{"compound": "CH2CO* → CH2C* + O* on Ru(10-11)", "method": "r2SCAN+rVV10//rev-vdW-DF2", "remark": "not checked against measurements", "ΔE_rxn (species adsorbed separately) [eV]": -0.91}
{"compound": "surface reaction NH3(ads) + F(ads) → NH2(ads) + HF(ads) on Mo(110)", "method": "optB88-vdW//rev-vdW-DF2", "remark": "not checked against measurements", "ΔE_rxn (species adsorbed separately) [eV]": 0.91}